Calculated properties

| Compound | System | Theory | Remark | Decadic logarithm of k∞ in s⁻¹ at a temperature of 200 °C | Decadic logarithm of k∞ in s⁻¹ at a temperature of 300 °C | Decadic logarithm of k∞ in s⁻¹ at a temperature of 400 °C |
|---|---|---|---|---|---|---|
| gas-phase reaction Zn(nPr)2 → ZnH(nPr) + propene | - | transition-state theory on ωB97M(2)//PBE0-D3(BJ) | not checked against measurements | -7.0 | -3.4 | -0.9 |
| gas-phase reaction GeMe3(NHEt) → GeMe3(NH2) + C2H4 | - | transition-state theory on CCSD(T)//PBE0-D3(BJ) | not checked against measurements | -16.9 | -11.6 | -7.9 |
| gas-phase reaction Si(nBu)(OMe)3 → SiH(OMe)3 + C4H8 | C4H8: 1-butene | transition-state theory on CCSD(T)//PBE0-D3(BJ) | not checked against measurements | -24.2 | -17.7 | -13.2 |
| gas-phase reaction Se(iPr)2 → SeH(iPr) + propene | - | transition-state theory on ωB97M(2)//PBE0-D3(BJ) | not checked against measurements | -14.0 | -9.0 | -5.5 |
| gas-phase reaction TaEtF4 → TaHF4 + C2H4 | - | transition-state theory on r2SCAN-D4//PBE0-D3(BJ) | not checked against measurements; the saddle lies below the separated products | -3.4 | -0.6 | 1.4 |
| gas-phase reaction InH2(OSiMe3) → InH + SiMe3(OH) | - | transition-state theory on PBE0-D3(BJ) | not checked against measurements | -5.9 | -2.5 | 0.0 |
| gas-phase reaction Si(iBu)Cl3 → SiHCl3 + Me2C=CH2 | - | transition-state theory on r2SCAN-D4//PBE0-D3(BJ) | not checked against measurements | -17.0 | -11.8 | -8.1 |
| gas-phase reaction Si2H6 → SiH2 + SiH4 | - | transition-state theory on CCSD(T)//ωB97M-V | not checked against measurements; the saddle lies below the separated products | -7.3 | -3.1 | -0.5 |